Simulation summary

HSE06 run on MgIn2S4 [Fd-3m], In on Mg's site finished: (+1/−1) transition level above the valence band = 2.54 eV, (+1/−1) transition level below the conduction band = 0.21 eV
DD-RSH-CAM run on ScOCl [#59], vacant chlorine site (remark: further charges may be stable) finished: (+1/0) donor level above the valence band = 5.79 eV, (+1/0) donor level below the conduction band = 2.05 eV
HSE06 run on TaAgO3 [#167], strontium substituting for silver (remark: further charges may be stable) finished: (+1/0) donor level above the valence band = 3.37 eV, (+1/0) donor level below the conduction band = 0.00 eV
r2SCAN+rVV10 with HSE06 band edges run on InAgTeSe [#9], iron substituting for indium finished: (0/−1) acceptor level above the valence band = 0.77 eV, (0/−1) acceptor level below the conduction band = 0.15 eV
r2SCAN with HSE06 band edges run on In2Cu2TeS3 [#5], vacant copper site finished: (0/−1) acceptor level above the valence band = 0.04 eV, (0/−1) acceptor level below the conduction band = 1.00 eV
r2SCAN+rVV10 with HSE06 band edges run on rocksalt PbTe, tellurium on the lead site (remark: further charges may be stable) finished: (+2/+1) double donor level above the valence band = 0.52 eV, (+2/+1) double donor level below the conduction band = 0.62 eV, (+1/−2) transition level above the valence band = 0.66 eV, (+1/−2) transition level below the conduction band = 0.49 eV
r2SCAN with HSE06 band edges run on ZnSeO3 [#62], native zinc interstitial (remark: further charges may be stable) finished: (+2/+1) double donor level above the valence band = 2.73 eV, (+2/+1) double donor level below the conduction band = 2.45 eV, (+1/0) donor level above the valence band = 3.26 eV, (+1/0) donor level below the conduction band = 1.92 eV
r2SCAN with HSE06 band edges run on Sn3In4O12 [#1], vacant oxygen site, site at 0.57 0.1 0.46, multiplicity 1, Wyckoff letter a (remark: further charges may be stable) finished: (+2/+1) double donor level above the valence band = 2.71 eV, (+2/+1) double donor level below the conduction band = 0.04 eV, (+1/0) donor level above the valence band = 2.74 eV, (+1/0) donor level below the conduction band = 0.01 eV
r2SCAN+rVV10 with HSE06 band edges run on wurtzite MgTe [#186], nitrogen substituting for tellurium finished: (0/−1) acceptor level above the valence band = 0.63 eV, (0/−1) acceptor level below the conduction band = 2.75 eV
HSE06 run on ZnCdTe2 [#160], nitrogen substituting for tellurium, site at 0 0 0.62, multiplicity 3, Wyckoff letter a finished: (0/−1) acceptor level above the valence band = 0.06 eV, (0/−1) acceptor level below the conduction band = 1.62 eV
HSE06 run on Mg3Sb2 [#164], hydrogen interstitial finished: (+1/−1) transition level above the valence band = 0.22 eV, (+1/−1) transition level below the conduction band = 0.40 eV
r2SCAN run on monoclinic ZrO2 [P21/c], Ca on Zr's site next to Mg on Zr's site (remark: the host may rearrange around Ca_Zr–Mg_Zr(0); the host may rearrange around Ca_Zr–Mg_Zr(-1)) finished: (0/−1) acceptor level above the valence band = 0.39 eV